Relaxed structures from a DFT study of the gas-phase ligand exchange TaBr5 + SiH2I2 → TaBr4I + SiH2BrI

They can include metastable forms and fragments. Learned potentials proposed many of the starting structures.

The reactants' complex (5 Br, 2 H, 2 I, 1 Si and 1 Ta atoms, singlet), relaxed in ωB97X-D3(BJ):
11
pbc="F F F"
Ta 1.73 0.633 0.133
Br 1.219 3.031 0.366
Br 1.667 -1.785 -0.365
Br 0.214 0.2 2.06
Br 3.8 0.637 1.333
Br 2.59 1.062 -2.133
I -0.837 0.628 -1.421
Si -2.218 -0.829 -0.017
H -2.775 -0.027 1.082
H -1.378 -1.964 0.391
I -4.012 -1.586 -1.43
